ordered Sn0.5Si0.5O2(010) surface [Cmmm], t_film = 9.6 Å by DFT-LDA → mean distance to the closest neighbouring atom 1.836 Å, film thickness t from the outermost nuclear positions 8.700 Å, closest atom–atom distance 1.715 Å
MgHgZnTe3 (magnesium mercury zinc telluride) [Imm2] by GGA-PBEsol → lattice parameter along the a axis 4.470 Å, unit-cell parameter b 4.488 Å, c 19.07 Å, crystallographic density Dx 5.841 g/cc, mean distance to the closest neighbouring atom 2.720 Å, closest atom–atom distance 2.656 Å